[DFT-PBEsol] Zn5STe4 (space group Imm2, No. 44): lowest optical phonon frequency at Γ (imaginary shown as negative) = 43.37 1/cm
[DFT-PBEsol] Ta5W4Cu (space group P4/mmm, No. 123), (110) surface plane, 9.1 Å film: work function Φ = 4.84 eV